At the PBE+U level, Pb$_2$NiVO$_6$ [C2/m] shows an atomic volume of 12.2 Å3/atom.